Crystal	Case	Theory	Remark	Result
bare TiN(100)	reaction MoO2Cl2 → MoO2Cl2* (between the inhibitors) at a full inhibitor layer of butylsilane (bound by SiH3(nBu) → SiC4H11* + ½ H2; 5.6 per nm²), 1.78 nm² cell	r²SCAN+rVV10	not checked against measurements; the reference layer relaxed to a lower form	reaction energy (from the separated reactants to the adsorbed products) -4.13 eV
amorphous HfO2 with 6.7 OH per nm²	reaction O-H* + HfCl4 → O-HfCl3* + HCl at a full inhibitor layer of butyl(dimethylamino)dimethylsilane (bound by SiMe2(nBu)(NMe2) + H* → SiC6H15* + C2H7N; 2.5 per nm²), 1.19 nm² cell	r²SCAN+rVV10	not checked against measurements; one patch of a glass that a learned potential made; other bonds change too	reaction energy (from the separated reactants to the adsorbed products) 0.31 eV
bare Co(0001) slab	reaction CoCp2 → C10H9Co* + H* (by C-H scission; CoCp2 = bis(cyclopentadienyl)cobalt) at a full inhibitor layer of butanethiol (bound by BuSH → C4H9S* + ½ H2; 6.1 per nm²), less one molecule per cell,, 1.47 nm² cell	r²SCAN+rVV10	not checked against measurements	reaction energy (from the separated reactants to the adsorbed products) 0.42 eV
bare Ru(0001)	reaction Ru(tmm)(CO)3 → Ru(tmm)(CO)2* + CO* (Ru(tmm)(CO)3 = tricarbonyl(trimethylenemethane)ruthenium) at a full inhibitor layer of 1,3-diisopropylimidazol-2-ylidene (bound by IiPr → C9H15N2* + ½ H2; 1.9 per nm²), 1.57 nm² cell	r²SCAN+rVV10	not checked against measurements; a spectator ligand has slipped on or left its metal; the inhibitors move aside, over an unknown barrier	reaction energy (from the separated reactants to the adsorbed products) -0.17 eV
bare Cu(111) slab	reaction Ru(tmm)(CO)3 → Ru(tmm)(CO)2* + CO* (Ru(tmm)(CO)3 = tricarbonyl(trimethylenemethane)ruthenium) at a full inhibitor layer of imidazole (bound by imidazole → C3H3N2* + ½ H2; 6.1 per nm²), less one molecule per cell,, 1.48 nm² cell	r²SCAN+rVV10	not checked against measurements; a surface atom is drawn up, over an unknown barrier	reaction energy (from the separated reactants to the adsorbed products) 1.23 eV
F/NH-terminated amorphous Si₃N₄ (4.3 F nm⁻², 4.3 NH nm⁻²)	reaction F* + Hf(NEtMe)4 → NEtMe* + HfF(NEtMe)3 (Hf(NEtMe)4 = tetrakis(ethylmethylamido)hafnium), 1.16 nm² cell	ωB97M-V//r²SCAN+rVV10	not checked against measurements; its edge-sharing tetrahedra may be unusually reactive; one patch of a glass that a learned potential made; the slab has a lower form	reaction energy (from the separated reactants to the adsorbed products) -1.55 eV; reaction energy (from the separated reactants to the separated products) -0.51 eV; desorption energy of the gaseous product 1.03 eV
chlorine-functionalized SiO₂(101) in the α-cristobalite phase with 4.9 Cl per nm²	reaction Cl* + Hf(NEtMe)4 → NEtMe* + HfCl(NEtMe)3 (Hf(NEtMe)4 = tetrakis(ethylmethylamido)hafnium), 1.63 nm² cell	r²SCAN+rVV10	not checked against measurements; the gaseous product is hardly bound there	reaction energy (from the separated reactants to the adsorbed products) -0.49 eV
amorphous WO3 with 4.1 OH per nm² (a model of tungsten's native oxide)	reaction O-[C6H11]* + HfCl4 → O-HfCl3* + [C6H11]Cl at a full inhibitor layer of 3-hexyne (bound by hexyne + H* → C6H11*; 2.7 per nm²), less one molecule per cell,, 1.46 nm² cell	HSE06-D3(BJ)//r²SCAN+rVV10	not checked against measurements; its electronic state is in doubt; one patch of a glass that a learned potential made; other bonds change too	reaction energy (from the separated reactants to the adsorbed products) -1.02 eV; reaction energy (from the separated reactants to the separated products) -0.38 eV
bare Mo(110)	reaction [O]* + MoF6 → F* + [O]MoF5* at a full inhibitor layer of acetic acid (bound by AcOH → C2H3O* + O* + ½ H2; 3.9 per nm²), 1.54 nm² cell	optB88-vdW//r²SCAN+rVV10	not checked against measurements; other bonds change too	reaction energy (from the separated reactants to the adsorbed products) -1.78 eV
bare W(110) slab	reaction MoO2Cl2 → MoO2Cl2* (between the inhibitors) at a full inhibitor layer of ethanol (bound by EtOH → C2H5O* + ½ H2; 6.7 per nm²), less one molecule per cell,, 1.48 nm² cell	optB88-vdW//r²SCAN+rVV10	not checked against measurements; other bonds change too; the inhibitors move aside, over an unknown barrier; the reference layer relaxed to a lower form	reaction energy (from the separated reactants to the adsorbed products) -3.80 eV
a-MoO₃ surface (4.1 OH nm⁻²) representing the native oxide of molybdenum	reaction [C5H4N]H* + Hf(NMe2)4 → [C5H4N]Hf(NMe2)3* + HNMe2 (Hf(NMe2)4 = tetrakis(dimethylamido)hafnium) at a full inhibitor layer of pyridine (bound by pyridine → C5H4N* + H*; 2.0 per nm²), 1.46 nm² cell	r²SCAN+rVV10	not checked against measurements; a structure isn't fully relaxed; one patch of a glass that a learned potential made	reaction energy (from the separated reactants to the adsorbed products) -2.18 eV; reaction energy (from the separated reactants to the separated products) -1.46 eV
hydroxylated wurtzite ZnO(0001), with 5.6 bridging OH per nm²	reaction [C6H6N]* + MoCl5 → Cl* + [C6H6N]MoCl4 at a full inhibitor layer of aniline (bound by aniline + OH* → C6H6N* + H2O; 4.9 per nm²), less one molecule per cell,, 1.44 nm² cell	HSE06-D3(BJ)//r²SCAN+rVV10	not checked against measurements; other bonds change too; the polar slab has an unscreened field; the reference layer relaxed to a lower form	reaction energy (from the separated reactants to the separated products) -0.36 eV
OH-terminated wz-CoO(0001), 5.7 bridge-bonded OH per nm², a model for cobalt's native oxide	reaction O-[C3H9Si]* + HfCl4 → O-HfCl3* + [C3H9Si]Cl at a full inhibitor layer of (dimethylamino)trimethylsilane (bound by SiMe3(NMe2) + H* → SiC3H9* + C2H7N; 2.8 per nm²), less one molecule per cell,, 1.40 nm² cell	HSE06-D3(BJ)//r²SCAN+rVV10	not checked against measurements	reaction energy (from the separated reactants to the adsorbed products) -2.11 eV; reaction energy (from the separated reactants to the separated products) -1.53 eV
amorphous Al2O3 with 7.2 OH per nm²	reaction SiH3Cl → SiH3* + Cl* (with one of the surface's OH pulled off it and onto the Si in the product's settled form, so that the unit has no bond to the surface), 1.11 nm² cell	rev-vdW-DF2//r²SCAN+rVV10	not checked against measurements; a product has no bond to the surface, and might desorb; one patch of a glass that a learned potential made; the slab has a lower form	reaction energy (from the separated reactants to the adsorbed products, with the surface annealed) -0.94 eV
hydroxylated monoclinic ZrO₂(1̄11) with 4.5 bridging OH nm⁻²	reaction [C4H9S]* + Zr(NMe2)4 → NMe2* + [C4H9S]Zr(NMe2)3 (Zr(NMe2)4 = tetrakis(dimethylamido)zirconium) at a full inhibitor layer of butanethiol (bound by BuSH + OH* → C4H9S* + H2O; 3.0 per nm²), less one molecule per cell,, 1.33 nm² cell	optB88-vdW//r²SCAN+rVV10	not checked against measurements	reaction energy (from the separated reactants to the separated products) 0.56 eV
H-passivated Si(110) with a single H bonded to every outermost Si atom	reaction Si-H* + Si3H8 → Si-SiH2(SiH3)* + SiH4, 1.25 nm² cell	optB88-vdW//r²SCAN+rVV10	not checked against measurements	reaction energy (from the separated reactants to the adsorbed products) -0.59 eV; reaction energy (from the separated reactants to the separated products) -0.33 eV; desorption energy of the gaseous product 0.26 eV
hydroxylated (0001) surface of hexagonal La₂O₃ with 10.0 OH groups per nm²	reaction O-H* + MoF6 → O-MoF5* + HF (with that O pulled off the surface in the product's settled form), 1.20 nm² cell	HSE06-D3(BJ)//r²SCAN+rVV10	not checked against measurements; the slab has a lower form; the surface has many forms, and lower ones may exist	reaction energy (from the separated reactants to the separated products) -2.71 eV; reaction energy (from the separated reactants to the separated products, with the surface annealed) -2.81 eV
pristine cubic TaN(100), distorted	reaction HfCpCl3 → C5H4Cl3Hf* + H* (by C-H scission, on the surface's metal atoms; HfCpCl3 = trichloro(cyclopentadienyl)hafnium), 1.54 nm² cell	r²SCAN+rVV10	not checked against measurements; a structure isn't fully relaxed; the ideal slab's distortion is peculiar to this cell	reaction energy (from the separated reactants to the adsorbed products) -4.16 eV
Ge(100)-(2×1) with H-Ge-Ge-H surface dimers (one H per dimer atom)	reaction Ge-H* + RuO4 → Ge-(RuO4·H)*, 1.28 nm² cell	rev-vdW-DF2//r²SCAN+rVV10	not checked against measurements	reaction energy (from the separated reactants to the adsorbed products, with the surface annealed) -2.31 eV